According to r2SCAN, tetragonal ordered Mg$_{0.5}$Cd$_{0.5}$S [P$\bar{4}$m2, No. 115] (on the lattice of MgCdSe2) has a C33 of 48.58 GPa, a C44 of 27.37 GPa, a Voigt-Reuss-Hill Poisson ratio ν$_{VRH}$ of 0.234, a longitudinal sound velocity v$_{l}$ (polycrystalline) of 4.421 km s⁻¹, a S-wave velocity of the polycrystalline material of 2.607 km s⁻¹ and a Debye temperature from elastic constants of 284.8 K.
At the vdW-DF2 level, tetragonal GeCO$_{4}$ [I$\bar{4}$, No. 82] shows a C33 of 101.4 GPa, a C44 of 50.12 GPa, a Voigt-Reuss-Hill Poisson ratio ν$_{VRH}$ of 0.254, a longitudinal sound velocity v$_{l}$ (polycrystalline) of 5.583 km s⁻¹, a S-wave velocity of the polycrystalline material of 3.207 km s⁻¹ and a Debye temperature from elastic constants of 466.8 K.
According to HSE06, trigonal IrTa$_{2}$O$_{6}$ [P$\bar{3}$m1, No. 164] has a C33 of 395.8 GPa, a C44 of 115.5 GPa, a Voigt-Reuss-Hill Poisson ratio ν$_{VRH}$ of 0.323, a longitudinal sound velocity v$_{l}$ (polycrystalline) of 6.133 km s⁻¹, a S-wave velocity of the polycrystalline material of 3.136 km s⁻¹ and a Debye temperature from elastic constants of 480.9 K.
According to r2SCAN, Al3NO7 [R3m] has a C33 of 250.9 GPa, a C44 of 67.55 GPa, a Voigt-Reuss-Hill Poisson ratio ν$_{VRH}$ of 0.281, a longitudinal sound velocity v$_{l}$ (polycrystalline) of 8.755 km s⁻¹, a S-wave velocity of the polycrystalline material of 4.834 km s⁻¹ and a Debye temperature from elastic constants of 738.5 K.
At the LDA+SOC level, tetragonal LaKBr$_{4}$ [P4/mmm, No. 123] shows a C33 of 40.74 GPa, a C44 of 7.91 GPa, a Voigt-Reuss-Hill Poisson ratio ν$_{VRH}$ of 0.315, a longitudinal sound velocity v$_{l}$ (polycrystalline) of 3.285 km s⁻¹, a S-wave velocity of the polycrystalline material of 1.708 km s⁻¹ and a Debye temperature from elastic constants of 180.6 K.
According to r2SCAN, La2Rh3Al [R-3m] has a C33 of 231.2 GPa, a C44 of 23.15 GPa, a Voigt-Reuss-Hill Poisson ratio ν$_{VRH}$ of 0.339, a longitudinal sound velocity v$_{l}$ (polycrystalline) of 4.413 km s⁻¹, a S-wave velocity of the polycrystalline material of 2.177 km s⁻¹ and a Debye temperature from elastic constants of 271.9 K.
At the rev-vdW-DF2 level, trigonal PtHf$_{2}$S$_{6}$ [P$\bar{3}$m1, No. 164] shows a C33 of 37.38 GPa, a C44 of 14.46 GPa, a Voigt-Reuss-Hill Poisson ratio ν$_{VRH}$ of 0.214 and a directionally averaged hole effective mass (harmonic mean) of 0.908 m_0.
According to HSE06, rhombohedral PbLa$_{2}$CaO$_{6}$ [R$\bar{3}$, No. 148] has a C33 of 124.8 GPa, a C44 of 40.53 GPa, a Voigt-Reuss-Hill Poisson ratio ν$_{VRH}$ of 0.268, a longitudinal sound velocity v$_{l}$ (polycrystalline) of 4.849 km s⁻¹, a S-wave velocity of the polycrystalline material of 2.730 km s⁻¹ and a Debye temperature from elastic constants of 362.8 K.